Relaxed structures from a DFT study of N on O's site next to interstitial H in Si2N2O (Cmc21)

They can include metastable forms and reference structures, such as a clean host or a free molecule. Learned potentials proposed many of the starting structures, and made any amorphous part.

A periodic cell (HN65O31Si64, charge +1, net moment 1 μB), relaxed in HSE06:
161
Lattice="-4.4433 -8.2584 -9.7141 4.4433 8.2584 -9.7141 13.33 2.7528 0" pbc="T T T"
N 1.943 -0.684 -17.758
N 6.393 2.068 -17.755
N 11.383 2.072 -17.756
O 8.895 1.147 -17.255
O 13.318 3.907 -17.242
Si 1.553 0.823 -17.025
Si 7.33 0.821 -17.028
Si 10.467 0.825 -17.002
Si 11.744 3.582 -17.001
N 2.492 -2.067 -15.324
N 1.919 0.673 -15.339
N 6.971 0.672 -15.34
N 10.827 0.678 -15.328
N 2.516 3.439 -15.326
N 6.371 3.438 -15.327
N 11.367 3.432 -15.329
O -0.018 -1.151 -14.807
O 8.901 -1.164 -14.799
O 8.872 4.356 -14.812
Si 7.336 -0.85 -14.569
Si 1.548 -0.848 -14.569
Si 10.476 -0.834 -14.569
N 4.444 1.394 -14.557
Si 2.744 1.941 -14.56
Si 6.144 1.939 -14.561
Si 11.738 1.926 -14.572
Si 7.307 4.696 -14.569
Si 10.449 4.678 -14.572
H 4.443 0.429 -14.21
N 2.495 -3.43 -12.898
N 6.39 -3.428 -12.899
N 1.954 -0.672 -12.905
N 6.924 -0.672 -12.907
N 10.85 -0.683 -12.899
N 2.434 2.088 -12.892
N 6.453 2.088 -12.892
N 11.371 2.073 -12.9
N 6.924 4.834 -12.899
N 10.824 4.823 -12.901
N 15.294 7.588 -12.9
O 0.005 -4.362 -12.378
O 4.44 -1.579 -12.404
O 8.898 1.128 -12.378
O 4.444 3.839 -12.394
O 13.314 3.892 -12.381
O 8.884 6.652 -12.385
Si -1.566 -4.683 -12.14
Si 1.576 -4.681 -12.141
Si 2.87 -1.927 -12.141
Si 6.011 -1.926 -12.141
Si 1.542 0.81 -12.12
Si 7.339 0.807 -12.118
Si 10.474 0.819 -12.139
Si 2.864 3.597 -12.128
Si 6.023 3.596 -12.126
Si 11.737 3.579 -12.141
Si 7.313 6.344 -12.139
Si 10.456 6.333 -12.144
N -1.95 -4.829 -10.468
N 1.951 -4.827 -10.468
N 6.935 -4.824 -10.47
N 2.496 -2.071 -10.471
N 6.387 -2.07 -10.472
N 1.951 0.678 -10.465
N 6.934 0.676 -10.463
N 10.843 0.675 -10.468
N 2.494 3.435 -10.465
N 6.392 3.434 -10.463
N 11.373 3.429 -10.47
N 6.935 6.184 -10.47
N 10.834 6.182 -10.473
N 11.381 8.935 -10.471
N 15.28 8.939 -10.469
O 4.442 -3.897 -9.96
O 0.001 -1.142 -9.958
O 8.884 -1.145 -9.955
O 4.443 1.608 -9.965
O 8.885 4.359 -9.954
O 4.441 7.111 -9.958
O 13.331 7.109 -9.954
O 0 -6.655 -9.946
Si -1.573 -6.338 -9.718
Si 1.573 -6.337 -9.72
Si 2.872 -3.581 -9.717
Si 6.013 -3.581 -9.715
Si 1.572 -0.831 -9.707
Si 7.312 -0.834 -9.705
Si 10.458 -0.831 -9.716
Si 2.872 1.925 -9.708
Si 6.014 1.924 -9.706
Si 11.758 1.924 -9.713
Si 7.316 4.68 -9.708
Si 10.457 4.676 -9.714
Si 6.012 7.428 -9.719
Si 11.757 7.424 -9.722
Si 14.9 7.433 -9.709
Si 16.2 10.185 -9.715
N -1.95 -6.191 -8.039
N 2.494 -3.432 -8.042
N 6.384 -3.432 -8.043
N 1.947 -0.68 -8.039
N 6.936 -0.683 -8.038
N 10.834 -0.682 -8.041
N 2.496 2.071 -8.041
N 6.394 2.07 -8.038
N 11.383 2.073 -8.042
N 6.94 4.825 -8.037
N 10.832 4.825 -8.042
N 11.38 7.574 -8.047
N 15.283 7.576 -8.04
O 0 -4.374 -7.521
O 4.44 -1.605 -7.519
O 8.887 1.143 -7.529
O 4.448 3.898 -7.531
O 13.329 3.902 -7.525
O 8.884 6.666 -7.509
Si -1.576 -4.677 -7.301
Si 1.575 -4.677 -7.302
Si 2.869 -1.92 -7.285
Si 6.012 -1.925 -7.283
Si 1.571 0.83 -7.283
Si 7.316 0.826 -7.282
Si 10.459 0.832 -7.288
Si 2.877 3.579 -7.285
Si 6.018 3.579 -7.283
Si 11.758 3.582 -7.286
Si 7.311 6.332 -7.286
Si 10.458 6.331 -7.29
N 2.482 -2.07 -5.615
N 6.393 -2.075 -5.612
N 1.951 0.683 -5.612
N 6.946 0.678 -5.61
N 10.84 0.684 -5.616
N 2.506 3.431 -5.613
N 6.394 3.433 -5.611
N 11.378 3.438 -5.614
N 10.832 6.193 -5.613
O 8.897 -1.158 -5.092
O -0.003 -1.142 -5.095
O 4.45 1.6 -5.095
O 8.885 4.371 -5.1
Si 1.568 -0.82 -4.855
Si 7.318 -0.832 -4.856
Si 10.461 -0.81 -4.855
Si 2.879 1.922 -4.855
Si 6.021 1.921 -4.855
Si 11.757 1.933 -4.856
Si 7.313 4.675 -4.856
Si 10.457 4.678 -4.857
N 1.945 -0.677 -3.183
N 6.939 -0.684 -3.185
N 2.498 2.071 -3.184
N 6.399 2.073 -3.184
N 11.377 2.079 -3.185
O 8.888 1.139 -2.671
O 13.328 3.906 -2.668
Si 1.57 0.832 -2.429
Si 7.315 0.825 -2.43
Si 10.459 0.838 -2.424
Si 11.757 3.585 -2.427
N 1.948 0.678 -0.756

A periodic cell (HN65O31Si64), relaxed in HSE06:
161
Lattice="-4.4433 -8.2584 -9.7141 4.4433 8.2584 -9.7141 13.33 2.7528 0" pbc="T T T"
N 1.942 -0.68 -17.757
N 6.406 2.069 -17.751
N 11.384 2.07 -17.756
O 8.901 1.138 -17.282
O 13.311 3.905 -17.268
Si 1.546 0.828 -17.005
Si 7.337 0.824 -17.007
Si 10.466 0.821 -17.007
Si 11.745 3.58 -17.004
N 2.483 -2.066 -15.326
H 4.444 0.512 -15.339
N 1.876 0.679 -15.326
N 7.012 0.678 -15.327
N 10.816 0.677 -15.329
N 2.497 3.436 -15.317
N 6.392 3.436 -15.318
N 11.376 3.431 -15.329
N 4.444 1.431 -14.918
O -0.025 -1.182 -14.799
O 8.905 -1.194 -14.792
O 8.886 4.366 -14.808
Si 1.54 -0.835 -14.568
Si 7.341 -0.836 -14.568
Si 10.47 -0.837 -14.569
Si 2.839 1.908 -14.581
Si 6.049 1.909 -14.581
Si 11.738 1.92 -14.57
Si 7.313 4.683 -14.568
Si 10.46 4.679 -14.571
N 2.491 -3.431 -12.898
N 6.393 -3.429 -12.899
N 1.941 -0.68 -12.901
N 6.936 -0.679 -12.902
N 10.851 -0.679 -12.899
N 2.47 2.079 -12.904
N 6.417 2.08 -12.904
N 11.366 2.075 -12.899
N 6.934 4.832 -12.897
N 10.835 4.827 -12.9
N 15.285 7.584 -12.897
O 0.004 -4.367 -12.375
O 4.44 -1.605 -12.38
O 8.891 1.13 -12.375
O 4.444 3.877 -12.395
O 13.322 3.891 -12.375
O 8.886 6.653 -12.377
Si -1.569 -4.68 -12.138
Si 1.577 -4.68 -12.14
Si 2.866 -1.922 -12.142
Si 6.014 -1.921 -12.143
Si 1.567 0.829 -12.142
Si 7.316 0.827 -12.142
Si 10.463 0.822 -12.138
Si 2.868 3.577 -12.148
Si 6.02 3.578 -12.147
Si 11.749 3.579 -12.141
Si 7.312 6.337 -12.141
Si 10.459 6.334 -12.143
N -1.95 -4.828 -10.467
N 1.952 -4.828 -10.468
N 6.931 -4.824 -10.47
N 2.487 -2.073 -10.47
N 6.394 -2.071 -10.472
N 1.952 0.68 -10.472
N 6.936 0.68 -10.471
N 10.841 0.676 -10.467
N 2.497 3.432 -10.473
N 6.391 3.435 -10.472
N 11.372 3.431 -10.469
N 6.934 6.188 -10.47
N 10.839 6.184 -10.471
N 11.378 8.936 -10.47
N 15.283 8.939 -10.47
O 4.438 -3.892 -9.956
O -0.002 -1.139 -9.952
O 8.884 4.366 -9.955
O 4.442 7.119 -9.959
O 13.333 7.113 -9.951
O 0.001 -6.65 -9.937
O 8.888 -1.144 -9.946
O 4.445 1.607 -9.95
Si -1.574 -6.334 -9.707
Si 1.576 -6.335 -9.708
Si 2.866 -3.58 -9.711
Si 6.011 -3.578 -9.715
Si 1.571 -0.826 -9.713
Si 7.314 -0.828 -9.713
Si 10.462 -0.83 -9.708
Si 2.872 1.924 -9.716
Si 6.018 1.926 -9.715
Si 11.755 1.925 -9.712
Si 7.311 4.68 -9.716
Si 10.457 4.678 -9.715
Si 6.014 7.433 -9.716
Si 11.76 7.429 -9.716
Si 14.908 7.429 -9.716
Si 16.2 10.186 -9.715
N -1.962 -6.189 -8.036
N 2.489 -3.435 -8.038
N 6.379 -3.433 -8.041
N 1.946 -0.68 -8.041
N 6.932 -0.681 -8.042
N 10.843 -0.684 -8.036
N 2.493 2.071 -8.044
N 6.402 2.073 -8.044
N 11.378 2.074 -8.04
N 6.942 4.827 -8.042
N 10.829 4.826 -8.041
N 11.381 7.576 -8.044
N 15.292 7.573 -8.045
O 0.001 -4.369 -7.528
O 4.438 -1.604 -7.519
O 8.89 1.137 -7.525
O 4.452 3.892 -7.531
O 13.327 3.901 -7.521
O 8.884 6.673 -7.496
Si -1.569 -4.685 -7.277
Si 1.572 -4.685 -7.278
Si 2.865 -1.925 -7.284
Si 6.011 -1.924 -7.285
Si 1.571 0.829 -7.285
Si 7.316 0.825 -7.286
Si 10.463 0.824 -7.283
Si 2.88 3.576 -7.288
Si 6.024 3.579 -7.286
Si 11.754 3.582 -7.284
Si 7.305 6.336 -7.284
Si 10.462 6.334 -7.285
N 2.488 -2.07 -5.612
N 6.396 -2.073 -5.614
N 1.953 0.683 -5.614
N 6.939 0.68 -5.614
N 10.838 0.683 -5.611
N 2.512 3.433 -5.614
N 6.397 3.434 -5.614
N 11.374 3.437 -5.613
N 10.839 6.194 -5.612
O -0.002 -1.135 -5.094
O 8.888 -1.143 -5.091
O 4.449 1.603 -5.091
O 8.884 4.377 -5.098
Si 1.572 -0.823 -4.856
Si 7.315 -0.827 -4.857
Si 10.461 -0.824 -4.853
Si 2.876 1.924 -4.856
Si 6.021 1.925 -4.856
Si 11.754 1.93 -4.855
Si 7.31 4.683 -4.856
Si 10.459 4.684 -4.856
N 1.95 -0.676 -3.184
N 6.935 -0.679 -3.185
N 2.494 2.074 -3.185
N 6.4 2.074 -3.185
N 11.377 2.078 -3.184
O 8.888 1.143 -2.664
O 13.329 3.901 -2.661
Si 1.573 0.831 -2.427
Si 7.315 0.827 -2.427
Si 10.462 0.83 -2.426
Si 11.755 3.585 -2.426
N 1.954 0.681 -0.756

A periodic cell (HN65O31Si64, charge -2), relaxed in HSE06:
161
Lattice="-4.4433 -8.2584 -9.7141 4.4433 8.2584 -9.7141 13.33 2.7528 0" pbc="T T T"
N 1.909 -0.669 -17.762
N 6.42 2.074 -17.758
N 11.409 2.06 -17.754
O 8.915 1.2 -17.287
O 13.312 3.929 -17.283
Si 1.551 0.841 -16.994
Si 7.347 0.822 -16.991
Si 10.457 0.829 -17.006
Si 11.758 3.577 -17.005
H 5.216 -0.336 -16.354
N 2.499 -2.063 -15.363
N 1.845 0.703 -15.32
N 7.122 0.72 -15.288
N 10.826 0.675 -15.328
N 2.451 3.431 -15.331
N 6.448 3.431 -15.333
N 11.392 3.428 -15.328
N 4.46 1.526 -14.886
O -0.01 -1.199 -14.793
O 8.907 4.385 -14.798
O 8.905 -1.212 -14.749
Si 1.565 -0.818 -14.593
Si 7.33 -0.825 -14.563
Si 10.457 -0.832 -14.559
Si 2.926 1.894 -14.591
Si 6.002 1.884 -14.593
Si 11.756 1.916 -14.563
Si 7.324 4.67 -14.574
Si 10.478 4.679 -14.566
N 2.484 -3.424 -12.917
N 6.379 -3.438 -12.886
N 1.945 -0.68 -12.914
N 6.951 -0.68 -12.878
N 10.87 -0.668 -12.894
N 2.455 2.083 -12.905
N 6.441 2.082 -12.901
N 11.37 2.085 -12.892
N 6.934 4.83 -12.904
N 10.847 4.836 -12.898
N 15.29 7.581 -12.9
O 0.009 -4.379 -12.382
O 8.904 1.126 -12.353
O 4.447 3.895 -12.373
O 13.314 3.879 -12.353
O 8.881 6.65 -12.383
O 4.439 -1.613 -12.349
Si 2.861 -1.918 -12.151
Si 1.569 0.834 -12.158
Si 2.874 3.564 -12.158
Si 6.023 3.562 -12.161
Si -1.566 -4.678 -12.138
Si 1.586 -4.677 -12.148
Si 6.02 -1.92 -12.146
Si 7.32 0.835 -12.144
Si 10.473 0.831 -12.128
Si 11.739 3.59 -12.112
Si 7.308 6.328 -12.143
Si 10.454 6.335 -12.129
N -1.943 -4.82 -10.468
N 1.958 -4.831 -10.478
N 6.922 -4.826 -10.467
N 2.463 -2.077 -10.48
N 6.403 -2.074 -10.467
N 1.951 0.674 -10.481
N 6.943 0.678 -10.464
N 10.85 0.689 -10.458
N 2.512 3.433 -10.472
N 6.389 3.423 -10.482
N 6.919 6.185 -10.478
N 10.828 6.198 -10.469
N 11.388 8.939 -10.482
N 15.289 8.941 -10.473
N 11.343 3.461 -10.447
O 4.432 -3.875 -9.958
O 4.441 7.135 -9.988
O 13.35 7.11 -10.049
O 0.009 -6.641 -9.945
O -0.02 -1.116 -9.935
O 8.9 -1.14 -9.936
O 4.439 1.592 -9.938
O 8.868 4.354 -9.937
Si -1.565 -6.328 -9.704
Si 1.591 -6.341 -9.703
Si 2.854 -3.577 -9.712
Si 6.007 -3.576 -9.716
Si 1.558 -0.823 -9.717
Si 7.322 -0.828 -9.715
Si 10.477 -0.818 -9.7
Si 2.864 1.92 -9.721
Si 6.015 1.921 -9.724
Si 11.734 1.963 -9.691
Si 7.294 4.673 -9.713
Si 6.014 7.44 -9.723
Si 11.784 7.422 -9.718
Si 14.905 7.426 -9.733
Si 16.202 10.187 -9.717
Si 10.434 4.726 -9.628
N 2.456 2.061 -8.053
N 6.779 4.809 -8.083
N 11.488 7.583 -8.07
N 15.254 7.571 -8.05
N -1.969 -6.177 -8.047
N 2.48 -3.434 -8.045
N 6.371 -3.445 -8.039
N 1.948 -0.685 -8.046
N 6.935 -0.692 -8.043
N 10.86 -0.667 -8.035
N 6.378 2.053 -8.044
N 11.35 2.111 -8.027
N 10.838 4.922 -7.995
O 8.771 6.321 -7.852
O 0.005 -4.359 -7.524
O 4.438 -1.609 -7.52
O 8.88 1.127 -7.517
O 4.39 3.841 -7.511
O 13.315 3.878 -7.504
Si -1.564 -4.686 -7.261
Si 1.575 -4.7 -7.262
Si 2.861 -1.933 -7.287
Si 6.011 -1.933 -7.286
Si 1.548 0.816 -7.285
Si 7.307 0.819 -7.289
Si 10.466 0.841 -7.28
Si 2.819 3.561 -7.289
Si 5.964 3.552 -7.293
Si 11.71 3.663 -7.284
Si 7.252 6.295 -7.346
Si 10.26 6.66 -7.187
N 2.498 -2.07 -5.612
N 6.406 -2.075 -5.619
N 1.952 0.675 -5.615
N 6.918 0.679 -5.619
N 10.833 0.688 -5.607
N 2.479 3.426 -5.612
N 6.38 3.436 -5.624
N 11.376 3.439 -5.602
N 10.853 6.185 -5.573
O 0 -1.144 -5.088
O 8.876 -1.116 -5.078
O 4.438 1.611 -5.082
O 8.884 4.356 -5.086
Si 1.573 -0.832 -4.857
Si 7.305 -0.822 -4.854
Si 10.461 -0.831 -4.858
Si 2.861 1.924 -4.858
Si 6.015 1.931 -4.859
Si 11.753 1.938 -4.862
Si 7.315 4.689 -4.88
Si 10.466 4.7 -4.864
N 1.952 -0.675 -3.186
N 6.919 -0.674 -3.188
N 2.485 2.078 -3.186
N 6.409 2.078 -3.194
N 11.383 2.074 -3.183
O 8.892 1.139 -2.674
O 13.325 3.898 -2.65
Si 1.571 0.83 -2.427
Si 7.318 0.826 -2.429
Si 10.468 0.823 -2.433
Si 11.746 3.583 -2.427
N 1.964 0.687 -0.762

A periodic cell (HN65O31Si64, charge +1, net moment 1 μB), relaxed in DD-r2SCAN (31.1% exact exchange):
161
Lattice="-4.4162 -8.2106 -9.6588 4.4162 8.2106 -9.6588 13.2486 2.7369 0" pbc="T T T"
N 1.924 -0.682 -17.656
N 6.347 2.053 -17.651
N 11.319 2.058 -17.654
O 8.841 1.144 -17.165
O 13.235 3.889 -17.151
Si 1.541 0.819 -16.929
Si 7.287 0.816 -16.933
Si 10.402 0.821 -16.907
Si 11.672 3.562 -16.906
N 1.899 0.669 -15.252
N 6.935 0.669 -15.253
N 2.482 -2.052 -15.236
N 10.753 0.676 -15.24
N 2.501 3.42 -15.237
N 6.33 3.419 -15.238
N 11.303 3.414 -15.241
O -0.02 -1.15 -14.727
O 8.847 -1.164 -14.718
O 8.817 4.329 -14.732
Si 1.534 -0.845 -14.486
Si 7.294 -0.847 -14.486
Si 10.411 -0.831 -14.487
N 4.417 1.373 -14.471
Si 2.703 1.932 -14.473
Si 6.13 1.93 -14.474
Si 11.665 1.913 -14.489
Si 7.264 4.672 -14.484
Si 10.385 4.651 -14.49
H 4.416 0.413 -14.122
N 2.486 -3.412 -12.823
N 6.344 -3.409 -12.825
N 1.935 -0.669 -12.831
N 6.886 -0.668 -12.833
N 10.779 -0.681 -12.824
N 2.426 2.072 -12.814
N 6.405 2.072 -12.814
N 11.305 2.059 -12.826
N 6.887 4.805 -12.824
N 10.751 4.793 -12.826
N 15.195 7.544 -12.825
O 0.006 -4.334 -12.31
O 4.412 -1.565 -12.338
O 8.844 1.122 -12.312
O 4.416 3.821 -12.331
O 13.23 3.871 -12.314
O 8.828 6.617 -12.318
Si -1.555 -4.655 -12.071
Si 1.566 -4.653 -12.073
Si 2.852 -1.913 -12.073
Si 5.973 -1.912 -12.073
Si 1.531 0.809 -12.051
Si 10.409 0.814 -12.07
Si 2.847 3.575 -12.061
Si 5.985 3.574 -12.059
Si 11.664 3.558 -12.073
Si 7.268 6.308 -12.071
Si 10.39 6.298 -12.076
Si 7.294 0.806 -12.05
N -1.932 -4.799 -10.407
N 1.934 -4.797 -10.407
N 6.898 -4.793 -10.409
N 2.485 -2.056 -10.41
N 6.342 -2.055 -10.412
N 1.932 0.677 -10.404
N 6.898 0.675 -10.402
N 10.771 0.673 -10.407
N 2.485 3.418 -10.405
N 6.346 3.417 -10.403
N 11.308 3.411 -10.409
N 10.762 6.148 -10.413
N 6.898 6.151 -10.409
N 11.318 8.886 -10.41
N 15.18 8.89 -10.408
O 0 -6.619 -9.893
O 4.414 -3.876 -9.908
O 0.001 -1.138 -9.905
O 8.83 -1.142 -9.902
O 4.416 1.595 -9.911
O 8.829 4.332 -9.902
O 4.413 7.069 -9.907
O 13.25 7.065 -9.902
Si -1.562 -6.302 -9.663
Si 1.563 -6.302 -9.665
Si 2.854 -3.56 -9.662
Si 5.975 -3.56 -9.66
Si 1.56 -0.826 -9.652
Si 7.268 -0.829 -9.651
Si 10.393 -0.827 -9.661
Si 2.855 1.914 -9.654
Si 5.976 1.912 -9.652
Si 11.686 1.913 -9.658
Si 10.391 4.648 -9.66
Si 7.271 4.652 -9.655
Si 5.973 7.384 -9.665
Si 11.687 7.38 -9.668
Si 14.809 7.39 -9.655
Si 16.101 10.126 -9.66
N -1.932 -6.159 -7.991
N 2.484 -3.414 -7.995
N 6.338 -3.414 -7.996
N 1.928 -0.677 -7.992
N 6.898 -0.68 -7.991
N 10.762 -0.68 -7.994
N 2.486 2.058 -7.994
N 6.349 2.057 -7.992
N 11.318 2.059 -7.995
N 6.904 4.795 -7.991
N 10.758 4.795 -7.995
N 11.316 7.527 -8.001
N 15.185 7.53 -7.994
O -0.001 -4.346 -7.477
O 4.412 -1.592 -7.48
O 8.833 1.139 -7.49
O 4.421 3.879 -7.493
O 13.247 3.883 -7.486
O 8.829 6.633 -7.469
Si -1.567 -4.649 -7.259
Si 1.566 -4.649 -7.261
Si 2.851 -1.907 -7.244
Si 5.974 -1.912 -7.242
Si 1.56 0.827 -7.242
Si 7.271 0.822 -7.242
Si 10.394 0.828 -7.248
Si 2.861 3.559 -7.245
Si 5.98 3.559 -7.242
Si 11.686 3.563 -7.246
Si 7.266 6.296 -7.246
Si 10.393 6.295 -7.249
N 2.471 -2.055 -5.582
N 6.348 -2.061 -5.579
N 1.933 0.682 -5.579
N 6.909 0.676 -5.577
N 10.768 0.684 -5.583
N 2.498 3.414 -5.58
N 6.349 3.415 -5.578
N 11.313 3.421 -5.581
N 10.76 6.161 -5.58
O 8.842 -1.153 -5.067
O -0.004 -1.136 -5.071
O 4.423 1.588 -5.069
O 8.83 4.344 -5.076
Si 1.556 -0.814 -4.828
Si 7.274 -0.828 -4.829
Si 10.395 -0.802 -4.826
Si 2.862 1.911 -4.828
Si 5.983 1.91 -4.828
Si 11.685 1.923 -4.828
Si 7.268 4.648 -4.829
Si 10.392 4.651 -4.83
N 1.927 -0.674 -3.164
N 6.902 -0.682 -3.166
N 2.488 2.058 -3.164
N 6.355 2.059 -3.165
N 11.313 2.067 -3.166
O 8.834 1.135 -2.66
O 13.246 3.888 -2.656
Si 1.559 0.829 -2.415
Si 7.272 0.821 -2.417
Si 10.395 0.834 -2.411
Si 11.686 3.567 -2.413
N 1.93 0.677 -0.75

A periodic cell (HN65O31Si64), relaxed in DD-r2SCAN (31.1% exact exchange):
161
Lattice="-4.4162 -8.2106 -9.6588 4.4162 8.2106 -9.6588 13.2486 2.7369 0" pbc="T T T"
N 1.924 -0.677 -17.654
N 11.319 2.056 -17.654
N 6.362 2.056 -17.65
O 8.847 1.134 -17.189
O 13.228 3.885 -17.175
Si 1.534 0.824 -16.909
Si 7.293 0.821 -16.911
Si 10.401 0.817 -16.911
Si 11.673 3.561 -16.908
N 2.472 -2.051 -15.238
H 4.416 0.497 -15.248
N 1.857 0.678 -15.238
N 6.976 0.677 -15.239
N 10.744 0.675 -15.241
N 2.488 3.418 -15.229
N 6.346 3.417 -15.23
N 11.311 3.413 -15.241
N 4.417 1.414 -14.835
O -0.026 -1.178 -14.719
O 8.85 -1.191 -14.711
O 8.83 4.339 -14.729
Si 1.529 -0.83 -14.485
Si 7.297 -0.832 -14.485
Si 10.405 -0.833 -14.486
Si 2.822 1.896 -14.498
Si 6.011 1.896 -14.498
Si 11.666 1.908 -14.488
Si 7.267 4.654 -14.486
Si 10.394 4.652 -14.489
N 2.48 -3.413 -12.824
N 6.348 -3.41 -12.825
N 1.923 -0.678 -12.826
N 6.898 -0.677 -12.827
N 10.779 -0.678 -12.824
N 2.459 2.065 -12.829
N 6.373 2.067 -12.829
N 11.301 2.061 -12.825
N 6.896 4.802 -12.823
N 10.763 4.797 -12.825
N 15.187 7.538 -12.823
O 0.004 -4.339 -12.309
O 4.412 -1.593 -12.314
O 8.836 1.126 -12.309
O 4.416 3.856 -12.328
O 13.239 3.871 -12.308
O 8.831 6.618 -12.311
Si -1.559 -4.652 -12.07
Si 1.566 -4.652 -12.071
Si 2.848 -1.91 -12.073
Si 5.976 -1.909 -12.075
Si 1.555 0.825 -12.073
Si 7.272 0.823 -12.073
Si 10.398 0.818 -12.069
Si 2.851 3.557 -12.079
Si 5.982 3.558 -12.078
Si 11.677 3.559 -12.073
Si 7.268 6.302 -12.073
Si 10.394 6.299 -12.074
N -1.933 -4.798 -10.407
N 1.934 -4.798 -10.407
N 6.893 -4.794 -10.409
N 2.476 -2.059 -10.409
N 6.349 -2.057 -10.411
N 1.934 0.678 -10.411
N 6.898 0.678 -10.41
N 10.769 0.674 -10.406
N 2.486 3.414 -10.413
N 6.346 3.417 -10.411
N 11.307 3.413 -10.408
N 6.896 6.154 -10.409
N 10.767 6.151 -10.411
N 11.313 8.887 -10.41
N 15.184 8.889 -10.409
O 0.001 -6.614 -9.883
O 4.411 -3.871 -9.904
O -0.003 -1.134 -9.9
O 8.833 -1.14 -9.893
O 4.417 1.595 -9.897
O 8.829 4.339 -9.902
O 4.414 7.076 -9.907
O 13.252 7.07 -9.898
Si -1.564 -6.298 -9.652
Si 1.565 -6.299 -9.653
Si 2.848 -3.559 -9.656
Si 5.972 -3.557 -9.66
Si 1.56 -0.822 -9.659
Si 7.269 -0.824 -9.659
Si 10.397 -0.826 -9.653
Si 2.854 1.913 -9.661
Si 5.98 1.914 -9.66
Si 11.683 1.914 -9.657
Si 7.266 4.652 -9.662
Si 10.392 4.651 -9.66
Si 5.976 7.39 -9.661
Si 11.688 7.386 -9.661
Si 14.816 7.386 -9.661
Si 16.101 10.127 -9.66
N -1.946 -6.155 -7.99
N 2.479 -3.417 -7.991
N 6.333 -3.416 -7.995
N 1.928 -0.678 -7.994
N 6.894 -0.679 -7.995
N 10.772 -0.681 -7.99
N 2.483 2.057 -7.997
N 6.357 2.06 -7.997
N 11.313 2.06 -7.993
N 6.904 4.798 -7.995
N 10.757 4.797 -7.994
N 11.316 7.531 -7.997
N 15.193 7.527 -7.998
O 0.001 -4.342 -7.49
O 4.41 -1.592 -7.48
O 8.835 1.133 -7.486
O 4.424 3.872 -7.493
O 13.245 3.881 -7.482
O 8.828 6.636 -7.458
Si -1.559 -4.658 -7.236
Si 1.561 -4.657 -7.238
Si 2.847 -1.913 -7.243
Si 5.972 -1.912 -7.244
Si 1.56 0.825 -7.244
Si 7.272 0.821 -7.245
Si 10.398 0.82 -7.242
Si 2.863 3.556 -7.247
Si 5.986 3.559 -7.246
Si 11.682 3.562 -7.243
Si 7.261 6.3 -7.244
Si 10.396 6.299 -7.244
N 2.477 -2.057 -5.579
N 6.351 -2.059 -5.581
N 1.935 0.681 -5.581
N 6.902 0.678 -5.581
N 10.766 0.681 -5.578
N 2.502 3.416 -5.581
N 6.353 3.416 -5.581
N 11.309 3.42 -5.58
N 10.767 6.161 -5.579
O -0.003 -1.13 -5.069
O 8.834 -1.139 -5.067
O 4.422 1.591 -5.066
O 8.829 4.35 -5.073
Si 1.561 -0.819 -4.829
Si 7.271 -0.824 -4.83
Si 10.397 -0.82 -4.826
Si 2.86 1.912 -4.829
Si 5.984 1.914 -4.829
Si 11.683 1.919 -4.828
Si 7.266 4.656 -4.829
Si 10.393 4.657 -4.829
N 1.932 -0.674 -3.165
N 6.898 -0.677 -3.166
N 2.483 2.06 -3.166
N 6.356 2.06 -3.166
N 11.312 2.064 -3.165
O 8.833 1.139 -2.653
O 13.247 3.881 -2.65
Si 1.562 0.827 -2.414
Si 7.271 0.823 -2.414
Si 10.397 0.826 -2.413
Si 11.683 3.565 -2.413
N 1.936 0.679 -0.751
